First-principles data

crystal  symmetry  case  theory  remark  result
wurtzite AlN  P63mc  Ta on Al's site, charge -1, spin 3/2, about Cs symmetry, nucleus: Al with 4 N at 1.82 to 1.90 Å, 3.21 Å from the atom with the most spin, mean of 2 alike  PBEsol on HSE06 geometries  sensitive to the k-mesh  ²⁷Al quadrupolar coupling constant -3.31 MHz; net spin within the atom's Voronoi cell 0.027 electrons
sapphire (alumina)  -  Mg_Al-C_Al associate, charge -1, spin 1/2, about C1 symmetry, nucleus: Al with 6 O at 1.83 to 2.08 Å, 3.14 Å from the atom with the most spin  HSE06  -  ²⁷Al quadrupolar coupling constant 4.50 MHz; η_EFG 0.57; net spin within the atom's Voronoi cell 0.006 electrons; atomic s spin population ρs (PAW sphere) 0.002 electrons; site-projected net spin of p character (PAW sphere) 0.002 electrons; Nd↑ − Nd↓ in the atom's PAW sphere 0.001 electrons